DFT results

| formula | space group | method | result | measured |
|---|---|---|---|---|
| Ir4Ru3Fe | #65 | PBE | bulk modulus B 301 GPa | - |
| ordered ThSe0.5S1.5 | #31 | rev-vdW-DF2 | calculated density 7.73 g cm⁻³ | - |
| BiSn2Rh3Zr3 | #44 | r2SCAN | heat of formation -0.81 eV per atom | - |
| CuAgTl2F6 | #225 | r²SCANh | cell volume per atom 15.3 Å³/atom | - |
| HfMgK2Se4 | #10 | r²SCAN+rVV10 | cell volume per atom 25.6 Å³/atom | - |
| tetragonal perovskite VPbO3 | - | r²SCAN+rVV10 | calculated bandgap energy 0.95 eV | - |
| BaZnSe2O6 | #148 | PBE | heat of formation -1.45 eV per atom | - |
| ZnSnSb2 | I-42d | PBE | calculated density 5.43 g cm⁻³; decomposition energy (negative if stable) -30 meV atom⁻¹; atomisation energy per atom 2.48 eV per atom; Fermi-level density of states 0.008 per eV per atom | density 5.752 g/cm³ (chalcopyrite, X-ray) |